[r²SCAN] MnZn2P2 in P-3m1: largest atomic moment = 4.35 μB, magnetisation = 0.00 T, lead of parallel spins over the best other order = -34 meV per magnetic atom
[r2SCAN+U] Ni6OF10 in P-1: largest atomic moment = 1.75 μB, magnetisation = 0.00 T, lead of parallel spins over the best other order = -17 meV per magnetic atom
[HSE] Cu2ReO5 in C2/m (remark: the magnetic order is undecided): largest atomic moment = 0.70 μB, magnetisation = 0.10 T
[r²SCAN] Fe₃CoAl₄ in P4/mmm, tetragonal: largest atomic moment = 2.19 μB, magnetisation = 0.00 T, size of the spin polarisation at Fermi level = 0.00 %, lead of parallel spins over the best other order = -47 meV per magnetic atom
[r2SCAN+rVV10] Al₂Cr₂Se₅ in R3̄m, rhombohedral (remark: the magnetic order is undecided): largest atomic moment = 3.54 μB, magnetisation = 0.00 T, size of the spin polarisation at Fermi level = 0.00 %, lead of parallel spins over the best other order = -1 meV per magnetic atom
[r²SCAN] Sr₆Ru₅O₁₈ in R3̄, rhombohedral: largest atomic moment = 1.33 μB, magnetisation = 0.00 T, size of the spin polarisation at Fermi level = 0.00 %, lead of parallel spins over the best other order = -51 meV per magnetic atom
[r2SCAN+rVV10] Ti₃S₄ in P3̄m1, trigonal (remark: the magnetic order is undecided): largest atomic moment = 0.56 μB, magnetisation = 0.00 T, size of the spin polarisation at Fermi level = 0.00 %, lead of parallel spins over the best other order = -4 meV per magnetic atom
[r²SCAN] Y6TaO12 in R-3: largest atomic moment = 0.16 μB, magnetisation = 0.05 T, size of the spin polarisation at Fermi level = 100 %, lead of parallel spins over the best other order = 15 meV per magnetic atom
[r2SCAN+rVV10] CsGdZnSe₃ in Cmcm, orthorhombic: largest atomic moment = 6.98 μB, magnetisation = 0.00 T, lead of parallel spins over the best other order = -2 meV per magnetic atom
[r2SCAN+U] AcCoO₃ in Imma, orthorhombic: largest atomic moment = 2.03 μB, magnetisation = 0.39 T, size of the spin polarisation at Fermi level = 100 %, lead of parallel spins over the best other order = 112 meV per magnetic atom
[r2SCANh] GdHf3Ti8O23F in P1 (remark: the magnetic order is undecided): largest atomic moment = 6.85 μB, magnetisation = 0.19 T, lead of parallel spins over the best other order = 0.0 meV per magnetic atom
[r2SCAN+rVV10] KGe₃₀MoTe₈Se₂₄ in Cm, monoclinic (remark: the magnetic order is undecided): largest atomic moment = 2.07 μB, magnetisation = 0.02 T, lead of parallel spins over the best other order = 0.0 meV per magnetic atom
[r²SCAN] La₂TiVO₆ in P2₁/c, monoclinic: largest atomic moment = 1.74 μB, magnetisation = 0.00 T, size of the spin polarisation at Fermi level = 0.00 %, lead of parallel spins over the best other order = -51 meV per magnetic atom
[r²SCAN] Co₁₃Ge₃ in Pm3̄m, cubic: largest atomic moment = 2.15 μB, magnetisation = 1.40 T, size of the spin polarisation at Fermi level = 49 %, lead of parallel spins over the best other order = 43 meV per magnetic atom
[r²SCAN] K₂ReO₄ in I4/mmm, tetragonal: largest atomic moment = 0.25 μB, magnetisation = 0.00 T, lead of parallel spins over the best other order = -21 meV per magnetic atom
[r²SCAN] SmCuAl3 in P4/nmm (remark: 4f moments left out): largest atomic moment = 0.13 μB, magnetisation = 0.01 T, size of the spin polarisation at Fermi level = 3 %, lead of parallel spins over the best other order = 36 meV per magnetic atom
[HSE] GaCr₂RhO₆ in R3, rhombohedral: largest atomic moment = 2.45 μB, magnetisation = 0.00 T, lead of parallel spins over the best other order = -26 meV per magnetic atom
[r2SCAN+rVV10] CuHg₆Zn₈CmSe₈S₈ in Cm, monoclinic (remark: the magnetic order is undecided): largest atomic moment = 6.63 μB, magnetisation = 0.11 T, lead of parallel spins over the best other order = 0.0 meV per magnetic atom
[r²SCAN] Ba₃Sr₃RhSb₂ in P6̄2m, hexagonal: largest atomic moment = 0.41 μB, magnetisation = 0.00 T, size of the spin polarisation at Fermi level = 0.00 %, lead of parallel spins over the best other order = -135 meV per magnetic atom
[r²SCAN] MnAlAs2 in P3m1: largest atomic moment = 3.99 μB, magnetisation = 0.56 T, size of the spin polarisation at Fermi level = 100 %, lead of parallel spins over the best other order = 23 meV per magnetic atom
[r²SCAN] TiTa₃S₆ in P6₃22, hexagonal: largest atomic moment = 0.80 μB, magnetisation = 0.00 T, lead of parallel spins over the best other order = -63 meV per magnetic atom
[r²SCAN] YMnBi₂ in P4/nmm, tetragonal: largest atomic moment = 4.24 μB, magnetisation = 0.00 T, size of the spin polarisation at Fermi level = 0.00 %, lead of parallel spins over the best other order = -4 meV per magnetic atom
[r²SCAN] Lu₂Co₂I in P6₃/mmc, hexagonal: largest atomic moment = 1.63 μB, magnetisation = 0.30 T, size of the spin polarisation at Fermi level = 21 %, lead of parallel spins over the best other order = 7 meV per magnetic atom
[r2SCAN+rVV10] In₃Se₄S in P3m1, trigonal (remark: the magnetic order is undecided): largest atomic moment = 0.35 μB, magnetisation = 0.06 T, size of the spin polarisation at Fermi level = 98 %, lead of parallel spins over the best other order = 0.0 meV per magnetic atom
[r²SCAN] half-Heusler TiNiSb: largest atomic moment = 0.47 μB, magnetisation = 0.00 T, size of the spin polarisation at Fermi level = 0.00 %, lead of parallel spins over the best other order = -10 meV per magnetic atom
[r²SCAN] Zr₄Fe₇Si in P3̄m1, trigonal: largest atomic moment = 2.69 μB, magnetisation = 0.79 T, size of the spin polarisation at Fermi level = 0.00 %, lead of parallel spins over the best other order = 5 meV per magnetic atom
[r2SCAN+rVV10] GdPd₁₅Se₃₁Cl in P1, triclinic (remark: the magnetic order is undecided): largest atomic moment = 6.95 μB, magnetisation = 0.08 T, lead of parallel spins over the best other order = 0.0 meV per magnetic atom
[r²SCAN] TlSr₂MoReTcO₁₂ in C2/c, monoclinic: largest atomic moment = 0.42 μB, magnetisation = 0.00 T, lead of parallel spins over the best other order = -6 meV per magnetic atom
[r²SCAN] Li₁₁Ti₅O₁₆ in P1̄, triclinic (remark: the magnetic order is undecided): largest atomic moment = 0.71 μB, magnetisation = 0.04 T, lead of parallel spins over the best other order = 0.0 meV per magnetic atom
[HSE] CuNb2O6 in P21/c: largest atomic moment = 0.77 μB, magnetisation = 0.00 T, lead of parallel spins over the best other order = -2 meV per magnetic atom
[r²SCAN] Sr₄Ca₄Co₅Fe₃O₂₄ in P1, triclinic: largest atomic moment = 2.88 μB, magnetisation = 0.68 T, size of the spin polarisation at Fermi level = 85 %, lead of parallel spins over the best other order = 11 meV per magnetic atom
[r²SCAN] Ta2VSnC2S2 in R-3m: largest atomic moment = 0.61 μB, magnetisation = 0.00 T, size of the spin polarisation at Fermi level = 0.00 %, lead of parallel spins over the best other order = -17 meV per magnetic atom